{"compound": "RuInNaH6", "space_group": "P312, no. 149", "method": "r2SCAN", "remark": "doubtful", "hole effective mass (harmonic mean over directions) [m_e]": 4.471}
{"compound": "B19 PtTi", "space_group": "Pmma, no. 51", "system": "-1% (001) biaxial strain", "method": "EAM (force field)", "strain energy E_s [meV/atom]": 2.075, "direction-averaged in-plane stress σ_ip (positive for tension) [GPa]": -2.064}
{"compound": "rutile SnO2", "space_group": "P42/mnm", "system": "-3% uniaxial strain along [110]", "method": "LDA (VWN)", "computed lowest direct bandgap [eV]": 1.054, "experiment": "SnO2 (P42/mnm): band gap 3.6 eV (n-type)"}
{"compound": "ordered InP0.2As0.2Sb0.6", "space_group": "Imm2, no. 44", "system": "P = 1 GPa", "method": "SCAN", "computed VBM–CBM gap [eV]": 0.00}
{"compound": "ordered Hf0.25Zr0.75IrAs", "space_group": "P-43m, no. 215", "method": "PET-OMAD-S (machine-learned potential)", "incompressibility [GPa]": 148}
{"compound": "Mn2InGa", "space_group": "P4/mmm", "method": "PET-OMat-S (machine-learned potential)", "formation energy from the elements [eV per atom]": 0.04}
{"compound": "BeZnTeS", "space_group": "Pm", "method": "SevenNet-l3i5+D3(BJ) (machine-learned potential)", "mean atomic volume [Å3/atom]": 20.6}
{"compound": "GaIn4BSb6", "space_group": "C222, no. 21", "method": "PBEsol", "remark": "without LO-TO splitting", "highest-frequency Γ mode without LO–TO splitting [cm⁻¹]": 454}
{"compound": "Nb6CN5", "space_group": "R32", "method": "PET-OMat-S (machine-learned potential)", "mean atomic volume [Å3/atom]": 11.2}
{"compound": "AuBa2P", "space_group": "R-3m, no. 166", "method": "PBEsol", "polycrystalline shear modulus in the Voigt-Reuss-Hill approximation [GPa]": 14.88, "Young's modulus (Voigt–Reuss–Hill average) [GPa]": 38.29, "total energy with respect to the Fm-3m structure [meV/atom]": 60.10, "polycrystalline Poisson's ratio ν (Hill average)": 0.286, "longitudinal acoustic velocity (polycrystalline average) [km s⁻¹]": 2.886}
{"compound": "WTaSe2Te2", "space_group": "P3m1, no. 156", "system": "+0.5% (0001) biaxial strain", "method": "r2SCAN+rVV10", "a-axis length [Å]": 3.509, "unit-cell edge length c [Å]": 13.59, "ρ [g cm⁻³]": 8.912, "⟨d_NN⟩ [Å]": 2.634, "minimum first-shell coordination distance d_min of Se [Å]": 2.567, "longest Se–neighbour distance in the first coordination sphere [Å]": 2.581}
{"compound": "K2AuF", "space_group": "R-3m", "method": "PBEsol", "remark": "without LO-TO splitting", "highest-frequency Γ mode without LO–TO splitting [cm⁻¹]": 182}